[LDA] LiHfRhSn (F-43m): bulk modulus K = 152 GPa
[PET-OMat-S (machine-learned potential)] ZrZnSnAl (Pmmm): bulk modulus K = 81 GPa